First-principles data

Nb2ScSi2 (P4/mbm), (100)-oriented surface, t_film = 6.9 Å | BEEF-vdW | N(E) within ~0.2 eV of EF: 1.032 states/eV per atom
MgLa7 (Fm-3m), neutral La vacancy (next to 12 La), 32-atom cell, Mg-rich | r²SCAN+SOC | formation energy E_f: 1.59 eV
ordered PdSe0.5S1.5 (P21), neutral vacant Pd site (next to 2 S and 2 Se), supercell of 24 atoms | PBEsol | N(E) within ~0.4 eV of EF: 0.288 states/eV per atom
ordered YGaI2.5Cl1.5 (P1) | r²SCAN+rVV10 | hole effective mass (harmonic mean over directions): 0.761 mₑ | Voigt–Reuss–Hill shear modulus: 5.97 GPa | Young's modulus (Voigt–Reuss–Hill average): 15.25 GPa | highest Gamma-point phonon wavenumber of the calculated cell: 284.9 cm-1 | E_mix (ref. YGaI4 and YGaCl4, both C2/m): 6.107 meV atom⁻¹ | Voigt-Reuss-Hill Poisson ratio ν_VRH: 0.278
Al3Mo4 (I4/mmm), substitutional W on the Mo site (next to 6 Al and 8 Mo), 1 out of 20 | HSE06 | substitutional energy: 0.27 eV
Cl6IrLi2 (R-3), isolated sheet, 2 ML | rVV10 | cleavage energy: 0.29 J m⁻²
AlNi5 (P-62m) | HSE06 | N(E) within ~0.2 eV of EF: 0.301 states/eV per atom | spin polarization ratio near the Fermi energy: -17.12 % | maximum local spin moment: 0.842 μ_B
NiSi2YZn (I-4m2), (100)-oriented surface, t_film = 7.8 Å | r²SCAN | average nearest-neighbor distance: 2.467 Å | film thickness t from the outermost nuclear positions: 6.514 Å | smallest interatomic separation: 2.308 Å